DFT results

RPBE//rev-vdW-DF2 run on the reaction Mo(N(CH3)2)4* → Mo(CH3NCH2)(N(CH3)2)3* + H* on Mo(110) precovered with 3.4 C2H5 per nm², 1.75 nm² cell finished: energy of the transition state relative to the gas-phase reactant = 2.06 eV, energy of the transition state less that on the clean surface, both relative to the gas = 2.32 eV
optB88-vdW//rev-vdW-DF2 run on the reaction Rh(cod)(Cp)* → Rh(cod)* + (Cp)* on Rh(111) precovered with 10.2 H per nm², 1.57 nm² cell, cod: 1,5-cyclooctadiene (remark: the same calculation in rev-vdW-DF2 missed its lab check on clean surfaces' barriers; any barrier to entering the layer is left out; the saddle is mainly another motion than the bond's breaking) finished: energy of the transition state relative to the gas-phase reactant = -0.64 eV
RPBE//rev-vdW-DF2 run on the reaction Ru(tmm)(CO)3* → Ru(CO)3* + tmm* on Ru(0001) precovered with 7.5 NH per nm², 1.59 nm² cell, tmm: trimethylenemethane (remark: the barrier may be too high, as the path starts above the reactants' lowest state; DFT didn't follow the whole path) finished: energy of the transition state relative to the gas-phase reactant = 1.87 eV
r2SCAN+rVV10//rev-vdW-DF2 run on reaction Ir(MeCp)(chd)* → Ir(chd)* + (MeCp)* on Ir(111) precovered with 5.0 O per nm², 1.61 nm² cell, chd: 1,3-cyclohexadiene (remark: the same calculation in rev-vdW-DF2 missed its lab check on clean surfaces' barriers; the barrier may be too high, as the path starts above the reactants' lowest state; any barrier to entering the layer is left out; DFT didn't follow the whole path) finished: energy of the transition state relative to the gas-phase reactant = -0.93 eV